CF2 on α-SiO2(0001) (quartz) with 9.7 F/nm² (undissociated, 0.70 molecules/nm²) was studied in r2SCAN+rVV10 (remark: at best metastable, as a reacted form is lower in r2SCAN+rVV10), where its closest-contact distance between adsorbate C and surface Si atoms not bonded to each other equals 3.15 angstrom and its largest C-F bond length change upon adsorption equals -0.005 angstrom.